tetragonal Cu2Li21Nb3Te4 in P4/nmm, #129, spin polarisation off
functional: r²SCAN
formation energy from the elements: -0.4 eV per atom